1. BiMgCa (I4/mmm, #139): r2SCAN+rVV10 shear elastic modulus 29 GPa, Young's modulus (Y) 71 GPa
2. defect chalcopyrite zinc thiogallate: HSE06+D3 atomic volume 20.2 Å³ per atom
3. Pd2YSi2 (I4/mmm, #139): PBEsol atomic volume 16.6 Å³ per atom
4. CoFeCe (Imma, #74): r2SCAN E_form -0.02 eV per atom
5. ZnLa2As4 (I-4m2, #119): r2SCAN+rVV10 D_calc 6.46 g/cc, ΔE vs. competing phases 46 meV/atom, atomization energy per atom 4.29 eV per atom, total density of states (TDOS) at EF 0.31 per eV per atom
6. Pd13Fe3 (Amm2, #38): r2SCAN E_form -0.12 eV per atom
7. Pb2Tb2O7 (Fd-3m): r2SCAN E_form -2.33 eV per atom
8. Y15TiO32 (Cm, #8): r2SCAN atomic volume 12.7 Å³ per atom